* gaseous GeMe2(NH2)2⁺, doublet, cation of: diaminodimethylgermane: ωB97X-D3(BJ) Hirshfeld charge on Ge 0.57 e, net charge on each methyl ligand from Hirshfeld population analysis 0.05 e, Hirshfeld charge per amido ligand 0.16 e, Hirshfeld spin population ρ_spin(Ge) 0.01, Hirshfeld spin population on each methyl ligand 0, Hirshfeld spin population on each NH2 ligand 0.50
* gaseous GeH2Br, name: bromogermyl radical: ωB97X-D3(BJ) Hirshfeld charge on Ge 0.23 e, Hirshfeld charge on each H atom -0.04 e, Hirshfeld charge on Br -0.15 e, Hirshfeld spin population ρ_spin(Ge) 0.74, Hirshfeld ρs per H atom 0.07, Hirshfeld spin population ρ_spin(Br) 0.12
* gaseous GeH2(CF3)⁺, singlet, cation of: dihydrido(trifluoromethyl)germanium: ωB97X-D3(BJ) Hirshfeld charge on Ge 0.81 e, Hirshfeld charge on each H atom 0.05 e, total Hirshfeld charge of the CF₃ fragment 0.09 e
* gaseous GeMe2(SiH3), name: dimethyl(silyl)germanium: ωB97X-D3(BJ) Hirshfeld charge on Ge 0.19 e, net charge on each methyl ligand from Hirshfeld population analysis -0.07 e, net charge on the silyl ligand from Hirshfeld analysis -0.04 e, Hirshfeld spin population ρ_spin(Ge) 0.72, Hirshfeld spin population on each methyl ligand 0.07, spin population on the SiH3 fragment from Hirshfeld analysis 0.13